DFT results

formula; space group; theory; states at the Fermi level [per eV per atom]
ZnAg; I4₁/amd; DFT (r2SCAN); 0.21
HfScPTe; R3m; DFT (r2SCAN); 0.13
Sn₃Pt₂Sr₃; C2/m; DFT (r2SCAN); 0.49
Fe₁₁MoC₄; P1; DFT (r2SCAN); 0.54
AlGaV₄; Cmmm; DFT (r2SCAN); 0.82
SnAg₆Ca₂; C2/m; DFT (r2SCAN); 0.30
Sn₆CoSb; C2/m; DFT (r2SCAN); 0.36
Ti6AlSn; P-6m2; DFT (r2SCAN); 0.67
GaRh₂Ce₂; P1̄; DFT (r2SCAN); 1.05
CuAgAs₂Se₄; Fmm2; r2SCAN+rVV10; 0.19
BiGeTe₃; C2/m; r2SCAN+rVV10; 0.052
HfCo6Si4; P-6m2; DFT (r2SCAN); 0.39
GaZn₃Ni₁₂; P4/mmm; DFT (r2SCAN); 0.63
Ti4Ta2C3As3; C2/c; DFT (r2SCAN); 0.35
Hg2ZnO3; Cmc21; DFT (r2SCAN); 0.022
SnAu₁₄Ag; P4/mmm; DFT (r2SCAN); 0.34